Calculated properties

Formula	System	Functional	Remark	Result
CHCCHCCHCHO adsorbed on Ru(0001)	-	RPBE//rev-vdW-DF2	the same calculation in rev-vdW-DF2 missed its lab check on binding energies	harmonic Gibbs free energy of adsorption at 10 Pa and 200 °C -2.59 eV; harmonic Gibbs free energy of adsorption at 10 Pa and 300 °C -2.24 eV; harmonic Gibbs free energy of adsorption at 10 Pa and 400 °C -1.89 eV
CH3C(CH2)CCH* ⟶ CH2C(CH2)CCH* + H* dissociation on the mixed Ru/Si-terminated (110) facet of RuSi (CsCl type)	-	optB88-vdW//rev-vdW-DF2	not checked against measurements	energy of reaction with all species adsorbed separately 0.70 eV
aqueous-phase Si–H bond breaking induced by the OH⁻ ion in the Si native-oxide model cluster Si(OSiH3)3–H	3 additional explicit water molecules, 1 M etchant, associative mechanism	r2SCAN-D4/SMD//B3LYP-D4	this method missed its lab check	ΔG of the product complex vs. separated reactants (25 °C) -112.0 kJ mol⁻¹
gas-phase dissociation WO(OMe)⁺ → WO⁺ + OCH3	-	ωB97M-V//ωB97X-D3(BJ)	not checked against measurements; a ground state's spin is unsure	dissociation energy at 0 K 4.61 eV